DFT results

[PBEsol ΔSCF on r2SCAN+rVV10 geometries] pristine TiN (100) facet, O atom (in C5H9O2; bonded to C, and to Ti of the surface; one of 2 alike) of reacted tBuCOOH (split into C5H9O2 (on Ti) and H (on Ti)), adsorbed at an areal density of 0.86/nm² (remark: not checked against measurements; other products may be lower): core-level O 1s binding-energy shift (relative to O bonded to C in gaseous tBuCOOH, after adding the adsorbate-free surface's work function) = -3.05 eV
[LAK ΔSCF on r2SCAN geometries] amorphous InGaZnO₄ quenched at 3 K/ps, O atom (neighbours Ga at 1.85 Å (which has 4 O), In at 2.06 Å (5 O), In at 2.26 Å (5 O); 3.21 Å from the defect) at an O vacancy (charge 0; the missing O was bonded to 3 In and 1 Zn; nearest metals Zn at 1.7 Å, In at 1.8 Å, In at 2.6 Å, In at 3.1 Å and In at 3.3 Å) (remark: not checked against measurements; a learned potential made the glass): core-level O 1s binding-energy shift (relative to its element's mean in the defect-free film) = -0.18 eV